BaAlSn (P-6m2); PET-OMat-S (machine-learned potential); lowest ω_opt(Γ) (< 0 if imaginary) 13.84 cm^-1
rock-salt TaC, +3% uniaxial strain parallel to [111]; HSE06 hybrid DFT; lowest ω_opt(Γ) (< 0 if imaginary) 537.4 cm^-1